DFT results

formula	space group	case	theory	ballistic conductance projected onto layer 7 from the top (Al), normalised to the total [%]	ballistic conductance projected onto layer 8 from the top (Sc), normalised to the total [%]	ballistic conductance projected onto layer 9 from the top (Al), normalised to the total [%]
ScAl	Pm-3m, #221	freestanding 2.87 nm (100) film, thickness 17 atomic layers, two Al-terminated surfaces, T = 300 K, I ∥ [010], resolved by atomic-sphere weights	r²SCAN	0.9	10.4	0.9